Computed values

Task: estimate the AFQMC on cohesion (against r²SCAN) result for monoclinic TiGeO4 in P2/c.
Answer: correction by AFQMC to the cohesive energy -0.06 eV per atom

Q: What does AFQMC on cohesion (against r²SCAN) give for tetragonal CuIn2PS2 in I-4m2?
A: The correction by AFQMC to the cohesive energy is 0.07 eV per atom.

Q: What does AFQMC on cohesion (against r²SCAN) give for tetragonal Zn2OSe in I-42d?
A: The correction by AFQMC to the cohesive energy is 0.01 eV per atom.

Task: estimate the AFQMC on cohesion (against r²SCAN+rVV10) result for tetragonal ordered BeTe0.5Se0.5 in I-42d.
Answer: correction by AFQMC to the cohesive energy -0.16 eV per atom

Q: What does AFQMC on cohesion (against r²SCAN) give for antiperovskite Mg3SbN?
A: The correction by AFQMC to the cohesive energy is 0.03 eV per atom.

Q: What does AFQMC on cohesion (against r²SCAN+rVV10) give for orthorhombic CsAg2Cl3 in Immm?
A: The correction by AFQMC to the cohesive energy is -0.09 eV per atom.

Task: estimate the AFQMC on cohesion (against r²SCAN) result for orthorhombic ZnGaPS in Pmm2.
Answer: correction by AFQMC to the cohesive energy 0.05 eV per atom

Task: estimate the AFQMC on cohesion (against r²SCAN) result for rhombohedral ScAsO3 in R3c.
Answer: correction by AFQMC to the cohesive energy -0.01 eV per atom